Computed values

formula, system, theory, QTAIM (Bader) charge of the reacting As atom at the transition state [e], QTAIM (Bader) charge of the reacting In atom at the transition state [e], QTAIM (Bader) charge of the reacting Ge atom at the transition state [e], QTAIM (Bader) charge of the reacting H atom at the transition state [e]
bare InAs(110), "reaction GeH4(g) → GeH3* + H* (dissociative adsorption; GeH3 goes to the In atom and H to the As atom) at two bonded surface atoms (bare In and bare As), 1.57 nm² simulation cell", r2SCAN+rVV10, -0.61, 0.76, 0.88, -0.16